Crystal; Space group; System; Functional; Remark; Result
Dy2OS2; Pnma; interstitial H; DD-RSH-CAM; 4f levels left out; "(+/−) transition level above the valence band 2.48 eV; (+/−) transition level below the conduction band 1.12 eV"
clinoenstatite (MgSiO₃); P2₁/c; fluorine at the oxygen position, site 4e at 0.39 0.22 0.51; HSE06; -; "(+/−) transition level above the valence band 4.68 eV; (+/−) transition level below the conduction band 2.06 eV"
rhombohedral LaGaO3; R-3c; Cl on O's site; HSE06; -; "(+/0) donor level above the valence band 5.47 eV; (+/0) donor level below the conduction band 0.00 eV"
4H-SiC; P63mc; P on C's site next to S on C's site; HSE06; at or just beyond a band edge in HSE06; "(0/−) acceptor level above the valence band 3.24 eV; (0/−) acceptor level below the conduction band -0.10 eV"
α-Al₂O₃; R3̄c; lanthanum at the aluminum position next to a missing oxygen atom; HSE06; -; "(−/2−) double acceptor level above the valence band 7.94 eV; (−/2−) double acceptor level below the conduction band 0.16 eV"
litharge (PbO); -; lithium interstitial; HSE06; -; "(+/0) donor level above the valence band 1.94 eV; (+/0) donor level below the conduction band 0.02 eV"
Ba₂InTaO₆; Fm3̄m; missing oxygen atom; HSE06; further charges may be stable; "(−/2−) double acceptor level above the valence band 5.31 eV; (−/2−) double acceptor level below the conduction band 0.57 eV"
Ag₂InGaTe₄; I4̄; missing silver atom, site 2a at 0 0 0; r2SCAN+rVV10 with HSE06 band edges; -; "(0/−) acceptor level above the valence band 0.04 eV; (0/−) acceptor level below the conduction band 1.09 eV"
alpha-Li₃BO₃; -; missing boron atom; r2SCAN with HSE06 band edges; -; "(−/2−) double acceptor level above the valence band 3.62 eV; (−/2−) double acceptor level below the conduction band 3.65 eV; (2−/3−) triple acceptor level above the valence band 4.00 eV; (2−/3−) triple acceptor level below the conduction band 3.27 eV"
CeHf3O8; P-1; Al on Hf's site, site 2i at 0.23 0.71 0.99; r2SCAN with HSE06 band edges; further charges may be stable; "(+/−) transition level above the valence band 1.06 eV; (+/−) transition level below the conduction band 2.86 eV"
Mg3ZnO4; Pmmm; Al on Mg's site, site 1a at 0 0 0; HSE06; -; "(+/0) donor level above the valence band 4.85 eV; (+/0) donor level below the conduction band 0.03 eV"
PdGeS₃; C2/m; antisite germanium on the palladium sublattice; r2SCAN+rVV10 with HSE06 band edges; further charges may be stable; "(2+/+) double donor level above the valence band 0.08 eV; (2+/+) double donor level below the conduction band 2.14 eV; (+/0) donor level above the valence band 0.86 eV; (+/0) donor level below the conduction band 1.37 eV"
CrVO4-type InPO4; Cmcm; interstitial Li; HSE06; further charges may be stable; "(+/0) donor level above the valence band 4.38 eV; (+/0) donor level below the conduction band 0.08 eV"
rutile SnO₂; -; oxygen interstitial; DD-RSH-CAM; -; "(2+/+) double donor level above the valence band 1.21 eV; (2+/+) double donor level below the conduction band 2.94 eV; (+/0) donor level above the valence band 1.92 eV; (+/0) donor level below the conduction band 2.23 eV"
MgZnO₂; P3m1; lithium at the magnesium position; r2SCAN with HSE06 band edges; further charges may be stable; "(0/−) acceptor level above the valence band 0.96 eV; (0/−) acceptor level below the conduction band 2.57 eV"
baddeleyite (ZrO₂); -; nitrogen at the oxygen position next to niobium at the zirconium position; HSE06; "N_O–Nb_Zr(+6) may not be converged; N_O–Nb_Zr(+5) may not be converged"; "(6+/5+) transition level above the valence band 0.97 eV; (6+/5+) transition level below the conduction band 4.24 eV"